DFT results

Task: estimate the HSE06 result for ScTiAu2 in P4/mmm.
Answer: calculated band gap 0.00 eV

Q: What does HISS+SOC give for ScY2P in R-3m?
A: The density of states within about 0.2 eV of the Fermi level is 0.808 states/eV per atom and the mean Fermi velocity is 2.041 10⁵ m/s.